Calculated properties

monoclinic HfO₂ (P2₁/c), Zr substituting for Hf adjacent to In substituting for Hf / PBE0 / binding energy of the complex ((In(Hf)-Zr(Hf))⁰ formed from In(Hf)⁰ + Zr(Hf)⁰, energy released on pairing): 0.01 eV / binding energy of the complex ((In(Hf)-Zr(Hf))⁻¹ formed from In(Hf)⁻¹ + Zr(Hf)⁰, energy released on pairing): 0.02 eV
m-ZrO₂, Sc substituting for Zr adjacent to Ca substituting for Zr / r²SCAN / binding energy of the complex ((Ca(Zr)-Sc(Zr))⁻³ formed from Ca(Zr)⁻² + Sc(Zr)⁻¹, energy released on pairing): -0.29 eV